Task: estimate the LDA result for ScRu4Sn6 (space group I-42m).
Answer: density of states within about 0.4 eV of the Fermi level 0.592 states/eV per atom

Task: estimate the optPBE-vdW result for the neutral point defect Se_i in LaSnSe (space group I4/mmm) (calculated in a cell of 30 atoms).
Answer: density of states within about 0.4 eV of the Fermi level 0.296 states/eV per atom

Task: estimate the optPBE-vdW result for a neutral Sr vacancy (9-fold site) in Sr3Cu2Ge3 (space group Cmcm) (32-atom cell).
Answer: density of states within about 0.4 eV of the Fermi level 0.508 states/eV per atom

Q: What does GFN1-xTB (tight binding) give for TaW3SSe7 (space group P3m1)?
A: The density of states within about 0.4 eV of the Fermi level is 0.338 states/eV per atom.

Q: What does HSE06 give for the neutral point defect Pd_Rh in RhPd3 (space group Pm-3m) (calculated in a cell of 32 atoms)?
A: The density of states within about 0.4 eV of the Fermi level is 1.071 states/eV per atom.

Task: estimate the HSE06 result for Y2InP (space group R-3m).
Answer: density of states within about 0.4 eV of the Fermi level 0.374 states/eV per atom

Task: estimate the r2SCAN result for the point defect Ga_Si in Rh2AgSi (space group P4/mmm) (substituted fraction x = 1/8).
Answer: density of states within about 0.4 eV of the Fermi level 0.472 states/eV per atom

Task: estimate the HSE06 result for the point defect In_Si in Sc7Si2Te2 (space group Imm2) (substituted fraction x = 1/6).
Answer: density of states within about 0.4 eV of the Fermi level 0.610 states/eV per atom